hydroxylated α-cristobalite SiO2(101) (single silanols, 4.9 OH/nm²), gain peak (mostly the Si-O stretch of O bonded to Si and Zr) in the infrared difference spectrum (after less before, reacting groups only, field normal to the surface, 20 cm-1 line width) of the step O-SiMe3* + ZrCp(NMe2)3 → O-Zr(C5H5)(NMe2)2* + SiMe3(NMe2) (earlier: SiMe3(NMe2) binds at O-H and loses NMe2 as HNMe2), 1.6 nm² cell by r2SCAN+rVV10 (remark: such values missed their lab check in r2SCAN+rVV10; the product may have lower forms) => harmonic wavenumber 1043 cm-1
HfO2 (space group Pca21), Y-H pair (Y_Hf–H_i), charge 0, C1 symmetry, local vibrational mode: the highest of 2, mainly a stretch of O-H by HSE06 at r2SCAN's lattice => harmonic wavenumber 3662 cm-1
Si(100)-(2×1), with one NH2 and one H on each dimer, and every NH2 on the same side of the row, band of the antisymmetric deformation of CH3 bonded to C (mixed with the antisymmetric deformation of CH3 bonded to N; scissor of CH2 bonded to C and N; 7 modes per cell) at the reacting site after the step N-H* + Hf(NEtMe)4 → N-Hf(NEtMe)3* + HNEtMe, 1.2 nm² cell by r2SCAN+rVV10 (remark: the product may have lower forms) => harmonic wavenumber (intensity-weighted mean) 1485 cm-1, harmonic wavenumber with D in place of H 1066 cm-1
β-Si3N4(0001) functionalized with NH2 at 6.0/nm² and NH at 6.0/nm², band of the skeletal bend at Si bonded to C, N and two O (mixed with the skeletal bend at CH bonded to two C; the 3rd highest in wavenumber of 3 such; one mode per cell) at the reacting site after the step N-H* + SiPh(OMe)3 → N-SiPh(OMe)2* + MeOH, 1.5 nm² cell by GGA-PBEsol (remark: such values missed their lab check in r2SCAN+rVV10; the product may have lower forms; less sure, as it couples to atoms that were held) => harmonic wavenumber 377 cm-1
wurtzite GaN, substitutional Be on the Ga site, charge -1, C3v symmetry, local vibrational mode: the highest of 2, 2-fold degenerate, in a phonon gap by r²SCAN (remark: its lab check passed, but had no case like this) => harmonic wavenumber 477 cm-1